DFT results

rev-vdW-DF2 predicts that CCHCCHCHCC adsorbed on O-precovered Ru(0001) with 7.9 O atoms per nm² (1.02 nm² cell) (remark: this method missed its lab check on clean surfaces) has a formation energy relative to CH4(g) and H2(g) of 9.48 eV and a ΔΔE_ads vs. clean surface (positive = weaker binding) of 2.42 eV.